Within r2SCAN+rVV10, a vacuum-separated HfO₂ (100) slab containing 8 cation planes and constructed from the tetragonal structure (space group P42/nmc) (orientation given for a 3.6 × 3.6 × 5.2 Å bulk cell, each surface carrying 4 adsorbed H₂O per 37 Å²) (remark: not checked against measurements; it may have no barrier to the lower form; only metastable) is found to have a diagonal component of the surface stress tensor along the 5.16 Å cell edge (tension positive) of 0.52 N/m and an absolute in-plane shear surface stress parallel to the 5.16 Å cell edge of 0.10 N/m.